BiFe2Pd9 (space group I4/mmm), at a pressure of 2.5 GPa | DFT-PBEsol (remark: not the ground state) | net moment 0.73 μB/atom
BrC6Cl2N3O6 (space group C2), at a pressure of 1.5 GPa | DFT (LDA) (remark: doubtful) | hole mass (harmonic mean over directions) 1.853 m_e
Ba2IrO4 (space group I4/mmm), (001) biaxial strain, ε = +2% | DFT (r2SCAN) | volume 15.9 Å³/atom
Zn3PdGa2Al3 (space group P-62m) | DFT (r2SCAN) | lowest optical phonon at the zone centre (negative if imaginary) 48.41 cm⁻¹